{"compound": "aqueous cleavage of the Sn-O bond of Sn(CH3)(OH)2-OSn(OH)2CH3 (a cluster model of a tin-oxo resist) by HO2⁻ (keeping its O-O bond)", "system": "microsolvated by 3 additional H2O, etchant at 1 M, associative route (new group binds the metal first), not the lowest identified", "method": "LC-ωPBE-D3(BJ)/SMD//B3LYP-D4", "remark": "this method missed its lab check; the metal has fewer neighbors than in many solids, so may react far more easily than its film; the metal may hold too few waters; ωB97M-V's barriers on metals are below measured ones; forms with a further bridge, which can be much lower, were left out", "Gibbs free energy of activation ΔG‡ at 25 °C for the greatest climb from the reactants or any previously reached minimum [kJ/mol]": 38.5}
{"compound": "splitting of surface-bound CH₃F into surface-bound CH₃ and one fluorine adatom on the molybdenum/silicon-terminated (110) face of tetragonal MoSi₂", "method": "r²SCAN+rVV10//rev-vdW-DF2", "remark": "the same calculation in rev-vdW-DF2 missed its lab check", "reaction barrier measured from the adsorbed reactant [eV]": 0.93, "TS energy vs. gas-phase reactant [eV]": 0.42}
{"compound": "reaction Ni(CH2CHCH2)(Cp)* → Ni(CH2CHCH2)* + (Cp)* on Si-terminated NiSi2(111) precovered with 7.8 Cl per nm²", "system": "lateral cell area: 1.15 nm²", "method": "rev-vdW-DF2", "remark": "the surface itself rearranges; the layer rearranges into a higher form than its reference, and a lower one may exist; DFT didn't follow the whole path", "Ni-C bond length in the transition state (breaking bond) [angstrom]": 2.70, "magnitude of the imaginary frequency at the transition state in the rigid-slab approximation [cm^-1]": 47, "q_Bader(ads) at the TS [e]": -0.49, "zero-point energy correction to the forward activation energy [eV]": -0.09}
{"compound": "amorphous In-Zn oxide (In:Zn = 1:3)", "system": "Zn atom (bonded to 5 O; 2.50 Å from the defect) at interstitial H (charge -1; as a hydroxyl; nearest metals Zn at 2.3 Å, Zn at 2.5 Å, Zn at 2.7 Å, In at 2.7 Å and In at 2.7 Å)", "method": "DFT-r2SCAN", "remark": "such values missed their lab check; a learned potential made the glass; it may ionize in a larger cell; metals trap two of the electrons, and in HSE06 such forms are almost never as stable as charge +1", "⁶⁷Zn quadrupole coupling C_Q (eQV_zz/h) [MHz]": -29.2, "asymmetry ηQ of the quadrupole coupling tensor": 0.44}